Simulation summary

crystal & space group & case & method & remark & result \\
\hline
Ti,C-codoped wurtzite Al$_{0.67}$Sc$_{0.33}$N with 2.08% of the cation sites occupied by Ti and 2.08% of the anion sites by C & - & zero stress, single Al$_{31}$Sc$_{16}$TiCN$_{47}$ SQS, homogeneous polarization switching via the nonpolar h-BN-like phase & r2SCAN & the same calculation in r2SCAN+rVV10 missed its lab check; real films switch at far lower fields & intrinsic E$_c$ from the steepest slope of the path (forward) 13.0 MV/cm; backward intrinsic coercive field (maximum-slope estimate from the switching path) 12.6 MV/cm \\
antiparallel bilayer of CdI2-type CaCl2 on InSe in AbbA CbA stacking & - & atomic planes listed from the bottom, A/B/C for anions, layers strained to share one in-plane unit cell & rev-vdW-DF2 & not checked against measurements & VB edge position relative to E$_{vac}$ on the upper side -6.005 eV; conduction-band minimum (CBM) measured from the upper-surface vacuum level -4.549 eV \\
freestanding ZrO$_2$ membrane with (010) faces and 6 cation layers, derived from the monoclinic P21/c polymorph & - & O-to-N exchange at 3:2, 1× per face per 27 Å² cell & r2SCAN+rVV10 & not checked against measurements & mean d(M–N_4c) at the surface 2.24 angstrom; average Bader charge of 4-fold coordinated surface N -1.74 e; mean d(M–O_2c) at the surface 1.97 angstrom; average Bader charge of 2-fold coordinated surface O -1.25 e \\
the gas-phase dissociative electron attachment e⁻ + AlCpH → AlH⁻ + Cp & - & - & B2GP-PLYP-D3(BJ)//ωB97X-D3(BJ) & not checked against measurements & thermochemical threshold at 0 K 2.04 eV \\
H at the Σ7 (0001) twist GB in hcp Ru & - & one solute per 1.33 nm² of boundary area & RPBE & the same calculation in r2SCAN missed its lab check & segregation energy at the most stable site, relative to an interstitial site in bulk Ru (negative = favorable segregation) -0.20 eV \\
neutral Mg atom interacting with a neutral Ar atom in vacuum & - & classical trajectories on the repulsive branch of the lowest potential curve found, at the stated c.m. energy & scalar-relativistic CCSD(T) & not checked against measurements & diffusion cross-section Q⁽¹⁾ at E = 100 eV 3.12 Å²; diffusion cross-section Q⁽¹⁾ at E = 300 eV 1.56 Å²; diffusion cross-section Q⁽¹⁾ at E = 1000 eV 0.706 Å²; diffusion cross-section Q⁽¹⁾ at E = 3000 eV 0.287 Å² \\
ordered Hf$_{0.5}$Zr$_{0.5}$O$_2$ & Pc, No. 7 & Pt-on-Hf substitution, total magnetic moment 0 μB for q = 0 and 1 μB for q = -1 & DD-r2SCAN + one-dimensional multiphonon theory with HSE06 coupling & from an extrapolated curve; such values missed their lab check badly, and real capture can be far faster & electron capture cross section by direct multiphonon emission at 300 K for the defect in charge state 0 1.6e-18 cm² \\
α-Al$_2$O$_3$ & - & Mn-on-Al substitution, q = -1, 5 unpaired e⁻, directional avg., excl. free-carrier scattering & PBEsol (partly with r2SCAN force constants) + T-matrix and Boltzmann transport & the same calculation in r2SCAN missed its lab check on dopants that give free carriers; the defect's scattering is probably a little low; leaves out scattering by the defect's spin or reorientation & 300 K lattice thermal conductivity at a defect density of 1E17 cm-3 36.5 W m⁻¹ K⁻¹; lattice thermal conductivity at 300 K for a defect concentration of 1 × 10¹⁸ cm⁻³ 36.3 W m⁻¹ K⁻¹; lattice thermal conductivity at 300 K for a defect concentration of 1 × 10¹⁹ cm⁻³ 35.4 W m⁻¹ K⁻¹; lattice thermal conductivity at 300 K for a defect concentration of 1 × 10²⁰ cm⁻³ 29.7 W m⁻¹ K⁻¹; phononic thermal conductivity at 300 K with 1 × 10²¹ defects per cubic centimetre 17.5 W m⁻¹ K⁻¹ \\
anatase TiO2 with 1 Sn for Ti in 8 formula units & - & stress-free, space group P-42m, the ideal anatase cell's axes a ≤ b, single domain at 0 K and fixed strain & r2SCAN+rVV10 with PBEsol's Born charges and ε∞ & this method missed its lab check & mean static dielectric constant ε$_0$ 44.7; static κ along the a axis 55.1; static dielectric tensor component ε$_{bb}$ 55.1; c-axis static κ 23.8 \\
amorphous GaZnO_x (Ga/Zn = 2/1) & - & O atom (neighbours Ga at 1.79 Å (which has 4 O), Ga at 1.98 Å (5 O), Ga at 1.98 Å (5 O); 2.69 Å from the defect) at interstitial H (charge -1; as H on metal; nearest metals Ga at 1.7 Å, Ga at 1.8 Å, Ga at 3.2 Å, Ga at 3.3 Å and Ga at 3.6 Å) & r2SCAN ΔSCF & not checked against measurements; a learned potential made the glass; usually not the lowest form at this charge; includes a lasting rearrangement of the glass; without the cell's charged background, about 0.2 eV higher per unit of positive charge & ΔE$_B$(O 1s) with respect to the pristine-film O average 0.07 eV \\
monoclinic (P21/c) Hf$_{0.5}$Zr$_{0.5}$O$_2$ where Sc occupies 6.25% of the cation sites and F occupies 3.12% of the anion sites & - & unstressed, disorder represented by a single Hf$_{15}$Zr$_{15}$Sc$_2$O$_{62}$F$_2$ quasirandom cell & r2SCAN & - & direction-averaged clamped-strain static permittivity 18.4; lowest principal low-frequency permittivity at constant strain, electronic plus ionic 15.4; second-largest principal static permittivity at constant strain 19.2; highest principal component of the static clamped-strain permittivity 20.5 \\
SiOCH model surface of methylated a-SiO$_2$ (2.8 Si-CH$_3$/nm², 1.4 OH/nm²) & - & trichloro(cyclopentadienyl)hafnium adsorbed, 1.45 nm² surface unit cell & rev-vdW-DF2//r2SCAN+rVV10 & not checked against measurements; one patch of a glass that a learned potential made; the slab may have a lower form & adsorption energy of the intact molecule, negative when bound -0.62 eV \\
hydroxylated w-ZnO(0001) with a bridging OH coverage of 5.6 nm⁻² & - & O atom (in CH3O3S; bonded to S, and to Zn of the surface; accepting an H bond from O; one of 3 alike) of the adsorbed product of the step OH* + MeSO3H → O3SMe* + H2O, surface coverage 0.92 nm⁻² & r2SCAN ΔSCF on r2SCAN+rVV10 geometries & its lab check passed, but had no case like this; the slab has an unscreened polarization field; the slab's own field lowers the top's lines by roughly 0.2 eV against the substrate's; the product may have lower forms & binding energy E$_b$ of the oxygen 1s level with respect to the vacuum level of the surface without adsorbates (calibrated to one measured line) 536.14 eV; O 1s relative binding energy (substrate line set to zero) 2.86 eV; initial-state component of the O 1s binding energy shift with respect to the substrate line 1.60 eV \\
outward diffusion of O at the Si-terminated TaSi2(10-12) surface & - & 1.0 O atoms/nm², from its most stable site up to 2.15 Å deep to that on the surface & RPBE + harmonic transition-state theory on rescaled rev-vdW-DF2 geometries and vibrations & not checked against measurements; a lower route may have been missed & log₁₀ rate constant (s⁻¹) at 200 °C 5.1; log₁₀ rate constant (s⁻¹) at 300 °C 6.4; log₁₀ rate constant (s⁻¹) at 400 °C 7.4 \\
clean (110) surface of NiAl & - & Sn atom (bonded to Ni of the surface) of intact adsorbed SnCl4, surface coverage 1.08 nm⁻² & r2SCAN ΔSCF on r2SCAN+rVV10 geometries & not checked against measurements; partly dissociated, with a bond stretched by over 18%; at best metastable, as a reacted form is lower & XPS chemical shift of Sn 3d5/2 vs. Sn bonded to 4 Cl in SnCl$_4$(g) (adsorbate-free surface work function added) -4.51 eV; initial-state Sn 3d5/2 binding energy shift (vs. Sn bound to 4 Cl in gaseous SnCl$_4$, work function of the adsorbate-free surface added) -1.80 eV; core-hole relaxation component of the tin 3d5/2 binding energy shift relative to Sn bonded to 4 Cl in an isolated SnCl$_4$ molecule, vacuum-aligned by adding the work function of the adsorbate-free slab -2.71 eV \\
Nb$_5$Si$_3$B & P6$_3$/mcm, No. 193 & r2SCAN-relaxed structure & LAK & - & average Fermi velocity 4.29 ×10⁵ m/s \\
the gas-phase reaction P(OEt)3 → PH(OEt)2 + MeCHO & - & - & r2SCAN-D4//PBE0-D3(BJ) & not checked against measurements & reaction enthalpy change, ΔH$_{rxn}$ (298 K) 136.0 kJ/mol \\
gas-phase reaction AlMe2(NHEt) → AlHMe2 + HN=CHMe & - & - & PBE0-D3(BJ) & - & imaginary frequency of the transition state (absolute value) 423 1/cm; length of the C-H bond being cleaved at the first-order saddle point 1.881 angstrom; length of the Al-N bond being cleaved at the first-order saddle point 1.992 angstrom; forming Al-H bond length in the transition state 1.691 angstrom \\
amorphous In-Ga oxide (In:Ga = 3:1) & - & In atom (bonded to 5 O; to 6 O without the defect; 2.38 Å from the defect) at an O vacancy holding one H (charge +1; as H on metal; the missing O was bonded to 3 In and 1 Ga; nearest metals Ga at 1.8 Å, In at 2.3 Å, In at 2.4 Å, In at 2.8 Å and In at 3.7 Å) & r2SCAN & such values missed their lab check, which had only other elements; a learned potential made the glass & nuclear quadrupole interaction constant C_Q(¹¹⁵In) 193 MHz; EFG asymmetry parameter η 0.58 \\
gas-phase reaction ScCp2(OiPr) → ScCp2 + OiPr & - & - & ωB97M(2)//PBE0-D3(BJ) & not checked against measurements & bond dissociation enthalpy at 298 K 460.3 kJ/mol \\
Ru(acac)3 on an unpassivated W(110) surface & - & adsorbed without dissociation, 0.67/nm² & rev-vdW-DF2 & the same calculation in r2SCAN+rVV10 missed its lab check; partly dissociated, with a bond stretched by over 18%; at best metastable, as a reacted form is lower in r2SCAN+rVV10 & adsorption energy (negative if bound) -5.93 eV \\
an isolated pair of neutral S and Sn atoms & - & lowest electronic state found, relative to the separate atoms & scalar-relativistic Hartree-Fock & not checked against measurements & E$_{int}$ at R = 2 Å -1.975 eV \\
TiSi(210) surface reaction SiI$_2$* → SiI* + I* (Si-terminated slab, cell edges b < c < a) & - & - & r2SCAN+rVV10//rev-vdW-DF2 & not checked against measurements; a bond is so stretched that an adsorbate may be little more than its pieces & reaction energy for separately adsorbed reactants and products 0.14 eV \\
Mn-doped Σ11 (113)[1-10] symmetric tilt grain boundary in bcc Mo & - & one solute per 0.99 nm² of boundary area & PBEsol & only its sign in r2SCAN was checked against measurements & Δ(2γ_int) per solute atom in the Rice-Wang model, solute at its most stable site on either fracture surface (negative = embrittling) 0.58 eV \\
interstitial In impurity in a-Si:H with hydrogen concentration of 10 at.% & - & net charge +3, Fermi energy at midgap, cell average over ground-state sites & DD-PBE0 on r2SCAN geometries & not checked against measurements; a learned potential made the glass; an electronic state is unsure; charge or spin leaves the guest in some cells & solution energy relative to a free indium atom -0.54 eV \\
surface step RuO$_3$(OH)(ads) → RuO$_4$(ads) + H(ads) on CsCl-structured RuSi(110) with mixed Ru/Si termination & - & - & harmonic transition-state theory on rev-vdW-DF2 & this method missed its lab check on barriers & log10(k$_f$/s⁻¹) at 200 °C -0.2; log10(k$_f$/s⁻¹) at 300 °C 2.1; log10(k$_f$/s⁻¹) at 400 °C 3.7; 300 °C reverse rate constant per site at unit coverages, log10(k/s⁻¹) 4.8 \\
a Ge dangling bond (backed by three O) near the interface of nitrided GeO2 on Ge(001) & - & 5.1 Å into the amorphous GeO2 from interface 1, total charge 0, reaction: Ge• + H2 → Ge-H + H & LC-ωPBE & one path at one site in one model; the end was held apart, and is no minimum; a doubtful saddle; no saddle lies above both ends; not checked against measurements & reverse reaction barrier 0.00 eV \\
gaseous Zr(SH)⁺ & - & triplet, cation of: (sulfanyl)zirconium & PBE0-D3(BJ)//ωB97X-D3(BJ) & the singlet is spin-contaminated, so the true gap is probably about twice this & electronic energy of the singlet state with respect to the triplet state 0.23 eV \\
the gas-phase dissociative electron attachment e⁻ + IrHF2 → IrF2⁻ + H & - & - & r2SCAN-D4//ωB97X-D3(BJ) & not checked against measurements & thermochemical threshold at 0 K 0.35 eV \\
gaseous SiF(NH2)2 & - & name: diamidofluorosilicon & ωB97M-V without VV10//ωB97X-D3(BJ) & - & permanent dipole moment 1.97 D \\
the gas-phase dissociative ionization e⁻ + SiH(OSiH3) → Si(OSiH3)⁺ + H + 2 e⁻ & - & - & r2SCAN-D4//ωB97X-D3(BJ) & not checked against measurements & thermochemical threshold at 0 K 9.42 eV \\
tungsten silicide (WSi$_2$) & - & [1-11] step on the (110) surface, C11b structure, unreconstructed, one layer high, from the vicinal (2 1 -1) surface with terraces 5.9 Å wide, third lowest-energy edge termination in PBEsol at midway chemical potentials, whose least coordinated atom is W with 5 neighbours, with 1 fewer Si atom per period than the crystal and its terraces would have, for the Si atom with 8 neighbours within 3.13 Å & PBEsol & - & displacement u$_⊥$ from the bulk lattice site (normal to the vicinal plane, positive outwards) 0.01 angstrom; mean signed deviation of bond lengths from their bulk values -0.2 % \\